DFT results

According to r2SCAN+rVV10, Ta(NtBu)(NEt2)3 adsorbed on a free monolayer of MoS2 (coverage 0.72 × 10¹⁴ cm⁻², molecular state) has a shortest nonbonded distance from adsorbate H to surface S of 2.72 Å and a largest change in Ta-N bond length on adsorption of -0.013 Å.